Calculated properties

When SnZr3O8 in I-42m is calculated with G₀W₀@r2SCAN (with r2SCAN's spin-orbit coupling added), the calculated E_g^dir (G0W0+SOC) is 5.90 eV and the calculated difference between the direct and fundamental band gaps (G0W0+SOC) is 0.12 eV.
When Ba2GeSe4 in P2_1/m is calculated with G₀W₀@r2SCAN (with r2SCAN's spin-orbit coupling added), the calculated E_g^dir (G0W0+SOC) is 2.89 eV and the calculated difference between the direct and fundamental band gaps (G0W0+SOC) is 0.00 eV.
We ran G₀W₀@r2SCAN (with r2SCAN's spin-orbit coupling added) on BiLuBa2O6 in R-3 and found that its calculated E_g^dir (G0W0+SOC) is 3.79 eV and its calculated difference between the direct and fundamental band gaps (G0W0+SOC) is 0.26 eV.
We ran G₀W₀@r2SCAN (with r2SCAN's spin-orbit coupling added) on WNb12O33 in C2 and found that its calculated E_g^dir (G0W0+SOC) is 3.79 eV and its calculated difference between the direct and fundamental band gaps (G0W0+SOC) is 0.18 eV.
When Zn2CdTe3 in Cc is calculated with G₀W₀@r2SCAN (with r2SCAN's spin-orbit coupling added), the calculated E_g^dir (G0W0+SOC) is 1.96 eV and the calculated difference between the direct and fundamental band gaps (G0W0+SOC) is 0.00 eV.
We ran G₀W₀@r2SCAN (with r2SCAN's spin-orbit coupling added) on defect chalcopyrite zinc gallium selenide and found that its calculated E_g^dir (G0W0+SOC) is 2.81 eV and its calculated difference between the direct and fundamental band gaps (G0W0+SOC) is 0.00 eV.
We ran G₀W₀@r2SCAN (with r2SCAN's spin-orbit coupling added) on CdTe in P6222 and found that its calculated E_g^dir (G0W0+SOC) is 1.04 eV and its calculated difference between the direct and fundamental band gaps (G0W0+SOC) is 0.10 eV.
When CdMgSe2 in P-4m2 is calculated with G₀W₀@r2SCAN (with r2SCAN's spin-orbit coupling added), the calculated E_g^dir (G0W0+SOC) is 2.48 eV and the calculated difference between the direct and fundamental band gaps (G0W0+SOC) is 0.00 eV.
We ran G₀W₀@r2SCAN (with r2SCAN's spin-orbit coupling added) on Hg3BeSe4 in I-42m and found that its calculated E_g^dir (G0W0+SOC) is 0.65 eV and its calculated difference between the direct and fundamental band gaps (G0W0+SOC) is 0.00 eV.
When SnSrGeO5 in P-1 is calculated with G₀W₀@r2SCAN (with r2SCAN's spin-orbit coupling added), the calculated E_g^dir (G0W0+SOC) is 5.17 eV and the calculated difference between the direct and fundamental band gaps (G0W0+SOC) is 0.06 eV.
We ran G₀W₀@r2SCAN on sodium orthosilicate in P-1 and found that its calculated E_g^dir (G0W0+SOC) is 6.85 eV and its calculated difference between the direct and fundamental band gaps (G0W0+SOC) is 0.09 eV.
We ran G₀W₀@r2SCAN (with r2SCAN's spin-orbit coupling added) on Al3CdSb3Te in R3m and found that its calculated E_g^dir (G0W0+SOC) is 1.92 eV and its calculated difference between the direct and fundamental band gaps (G0W0+SOC) is 0.00 eV.
When CdIn4P4S in R3m is calculated with G₀W₀@r2SCAN (with r2SCAN's spin-orbit coupling added), the calculated E_g^dir (G0W0+SOC) is 1.32 eV and the calculated difference between the direct and fundamental band gaps (G0W0+SOC) is 0.00 eV.
We ran G₀W₀@r2SCAN (with r2SCAN's spin-orbit coupling added) on GaCdAgTe3 in Cc and found that its calculated E_g^dir (G0W0+SOC) is 1.06 eV and its calculated difference between the direct and fundamental band gaps (G0W0+SOC) is 0.00 eV.
When Sn3BaO4 in P-3m1 is calculated with G₀W₀@r2SCAN (with r2SCAN's spin-orbit coupling added), the calculated E_g^dir (G0W0+SOC) is 2.80 eV and the calculated difference between the direct and fundamental band gaps (G0W0+SOC) is 0.14 eV.
We ran G₀W₀@r2SCAN (with r2SCAN's spin-orbit coupling added) on barium trimolybdate in P2_1/c and found that its calculated E_g^dir (G0W0+SOC) is 4.25 eV and its calculated difference between the direct and fundamental band gaps (G0W0+SOC) is 0.03 eV.